First-principles data

beta-Ga2O3 (C2/m), Ge on Ga's site next to interstitial O, charge 0, spin 1/2, on the Ga site with 4 O at a mean 1.84 Å, about C1 symmetry, nucleus: Ga with 6 O at 1.93 to 2.07 Å, 2.89 Å from the atom with the most spin by DD-PBE0 on HSE06 geometries (remark: this charge is never the stable one) => quadrupole coupling eQVzz/h of ⁶⁹Ga -12.1 MHz, net spin on the atom (in its Voronoi cell) -0.004 electrons
hexagonal GaN, pair made of a substitutional B impurity at the Ga site and a substitutional P impurity at the N site, charge +1, spin 1/2, about Cs symmetry, nucleus: Ga with 3 N at 1.92 to 1.93 Å and 1 P at 2.26 Å, 2.26 Å from the atom with the most spin by HSE06 (remark: this charge is never the stable one) => quadrupole coupling eQVzz/h of ⁶⁹Ga 13.2 MHz, field-gradient asymmetry η 0.29, net spin on the atom (in its Voronoi cell) 0.009 electrons, net s spin on the atom (in its PAW sphere) -0.002 electrons, net p spin on the atom (in its PAW sphere) 0.002 electrons, net d spin on the atom (in its PAW sphere) 0.005 electrons